DFT results

| crystal | space group | theory | result |
|---|---|---|---|
| Ti2HfBi | P4/mmm | PET-OMat-S (machine-learned potential) | Hill-averaged shear modulus GH 43.89 GPa; Young's modulus E in the Hill approximation 114.7 GPa; C11 127.6 GPa; C12 92.55 GPa; C13 71.40 GPa; C33 165.1 GPa |
| Sn2Si8GeC | Cm | HSE06 | Hill-averaged shear modulus GH 63.37 GPa; Young's modulus E in the Hill approximation 154.7 GPa; ω_max(Γ) of the simulation cell 690.3 1/cm; formation energy referenced to the P3m1 phases of SnSi4C and SnSi4Ge 16.06 meV atom⁻¹; Poisson's ratio νH in the Hill approximation 0.221; theoretical Vickers hardness (Hv, empirical model) 9.568 GPa |
| Ca2CuO2Br | R-3m | PBEsol | Hill-averaged shear modulus GH 24.91 GPa; Young's modulus E in the Hill approximation 66.03 GPa; C11 102.6 GPa; C12 49.58 GPa; C13 38.02 GPa |
| WRu3 | P4/mmm | PET-MAD-S 1.6 (machine-learned potential) | Hill-averaged shear modulus GH 119.0 GPa; Young's modulus E in the Hill approximation 311.0 GPa; Poisson's ratio νH in the Hill approximation 0.307; polycrystalline longitudinal sound velocity 5.482 km/s; shear sound speed (polycrystalline) 2.890 km/s; θD from the mean sound velocity 397.3 K |
| Zn2LaInSi | I4mm | PET-OMat-S (machine-learned potential) | Hill-averaged shear modulus GH 24.66 GPa; Young's modulus E in the Hill approximation 65.90 GPa; C11 106.2 GPa; C12 41.99 GPa; C13 53.79 GPa; C33 90.71 GPa |
| BaCa3Pd | Pm-3m | PET-OMat-S (machine-learned potential) | Hill-averaged shear modulus GH 12.18 GPa; Young's modulus E in the Hill approximation 31.05 GPa; C11 46.61 GPa; C12 11.08 GPa; C44 9.43 GPa; Poisson's ratio νH in the Hill approximation 0.274 |
| Sr8PtAu | C2/m | PET-OMat-S (machine-learned potential) | Hill-averaged shear modulus GH 7.26 GPa; Young's modulus E in the Hill approximation 18.60 GPa; ω_max(Γ) of the simulation cell 125.7 1/cm; formation energy referenced to the P2/m phases of Sr4Pt and Sr4Au -1.551 meV atom⁻¹; Poisson's ratio νH in the Hill approximation 0.281; polycrystalline longitudinal sound velocity 2.492 km/s |
| TaNbAu10 | C2/m | PET-OMat-S (machine-learned potential) | Hill-averaged shear modulus GH 29.10 GPa; Young's modulus E in the Hill approximation 81.82 GPa; ω_max(Γ) of the simulation cell 157.1 1/cm; formation energy referenced to the Cmmm phases of NbAu5 and TaAu5 -0.994 meV atom⁻¹; Poisson's ratio νH in the Hill approximation 0.406; polycrystalline longitudinal sound velocity 3.262 km/s |
| Ir2PdIn2Ga | I4mm | PET-OMAD-S (machine-learned potential) | Hill-averaged shear modulus GH 49.79 GPa; Young's modulus E in the Hill approximation 136.1 GPa; ω_max(Γ) of the simulation cell 210.5 1/cm; formation energy referenced to the P4/mmm phases of Ir2PdGa3 and Ir2PdIn3 26.73 meV atom⁻¹; Poisson's ratio νH in the Hill approximation 0.366; polycrystalline longitudinal sound velocity 4.139 km/s |
| Ni5ZnSe | P4/mmm | PBEsol | Hill-averaged shear modulus GH 69.35 GPa; Young's modulus E in the Hill approximation 184.6 GPa; C11 249.0 GPa; C12 141.5 GPa; C13 159.5 GPa; C33 221.8 GPa |
| Cs4SiCN4 | C2/m | PET-MAD-S 1.6 (machine-learned potential) | Hill-averaged shear modulus GH 6.75 GPa; Young's modulus E in the Hill approximation 18.21 GPa; Poisson's ratio νH in the Hill approximation 0.350; polycrystalline longitudinal sound velocity 2.744 km/s; shear sound speed (polycrystalline) 1.319 km/s; θD from the mean sound velocity 147.4 K |
| ordered La2S2Te0.5Se0.5 | C2/m | PET-OMAD-S (machine-learned potential) | Hill-averaged shear modulus GH 12.04 GPa; Young's modulus E in the Hill approximation 32.84 GPa; ω_max(Γ) of the simulation cell 257.9 1/cm; Poisson's ratio νH in the Hill approximation 0.363; polycrystalline longitudinal sound velocity 3.586 km/s; shear sound speed (polycrystalline) 1.661 km/s |
| Cu2In3 | P-3m1 | PET-OMat-S (machine-learned potential) | Hill-averaged shear modulus GH 5.90 GPa; Young's modulus E in the Hill approximation 17.12 GPa; C11 65.81 GPa; C12 61.08 GPa; C13 46.53 GPa; C33 97.26 GPa |
| ordered Mg0.75Hg0.25S0.5Se0.25Te0.25 | Cm | MACE-MPA-0 (machine-learned potential) | Hill-averaged shear modulus GH 16.06 GPa; Young's modulus E in the Hill approximation 42.81 GPa; ω_max(Γ) of the simulation cell 305.0 1/cm; formation energy referenced to the Cm phases of Hg4S2SeTe and Mg4S2SeTe 19.47 meV atom⁻¹; Poisson's ratio νH in the Hill approximation 0.333; polycrystalline longitudinal sound velocity 3.984 km/s |
| NaSbO2 | C2/c | PET-OMat-S (machine-learned potential) | Hill-averaged shear modulus GH 17.69 GPa; Young's modulus E in the Hill approximation 45.07 GPa; Poisson's ratio νH in the Hill approximation 0.274; polycrystalline longitudinal sound velocity 3.524 km/s; shear sound speed (polycrystalline) 1.966 km/s; θD from the mean sound velocity 258.4 K |
| WInO4 | C2/m | PBEsol | Hill-averaged shear modulus GH 84.83 GPa; Young's modulus E in the Hill approximation 223.9 GPa; ω_max(Γ) of the simulation cell 812.6 1/cm; Poisson's ratio νH in the Hill approximation 0.320; polycrystalline longitudinal sound velocity 6.165 km/s; shear sound speed (polycrystalline) 3.175 km/s |